HISS run on monoclinic Cu2SiTe3 (010) surface (space group Cc, monoclinic), thickness t = 12.5 Å (remark: doubtful: it includes the strain energy of another functional's geometry) finished: surface energy σ = 0.6 J/m²
rMS-RPBEl run on monoclinic GaZnAg3Mg (100) surface (space group P21/m, monoclinic), thickness t = 14.8 Å (remark: doubtful: it includes the strain energy of another functional's geometry) finished: surface energy σ = 1.0 J/m²
HISS run on orthorhombic Sr2SiO4 (001) surface (space group Fddd, orthorhombic), thickness t = 9.7 Å (remark: doubtful: it includes the strain energy of another functional's geometry) finished: surface energy σ = 0.8 J/m²
DFT (PBEsol) run on tetragonal Ga5Ni4Ru (110) surface (space group P4/mmm, tetragonal), thickness t = 8.3 Å finished: surface energy σ = 1.4 J/m²
SevenNet-0 (machine-learned potential) run on hexagonal VRbBr3 (10-10) surface (space group P63/mmc, hexagonal), thickness t = 19.0 Å finished: surface energy σ = 0.0 J/m²
SevenNet-l3i5 (machine-learned potential) run on tetragonal Au5Pd4 (100) surface (space group I4/mmm, tetragonal), thickness t = 12.8 Å finished: surface energy σ = 1.4 J/m²
optB88-vdW run on monoclinic Pd5Se2 (001) surface (space group C2/c, monoclinic), thickness t = 8.2 Å (remark: doubtful: it includes the strain energy of another functional's geometry) finished: surface energy σ = 1.0 J/m²
r²SCAN+D4 run on cubic TlFrCl3 (110) surface (space group Fm-3m, cubic), thickness t = 11.7 Å finished: surface energy σ = 0.2 J/m²